pristine Mo(110), band of the Al-C stretch of CH3 bonded to Al (one mode per cell) at the reacting site after the step AlMe3 → AlMe2* + Me*, supercell cross-section 1.1 nm² | r2SCAN+rVV10 (remark: such values missed their lab check in r2SCAN+rVV10; the product may have lower forms) | harmonic wavenumber: 640 cm-1 | harmonic wavenumber with D in place of H: 598 cm-1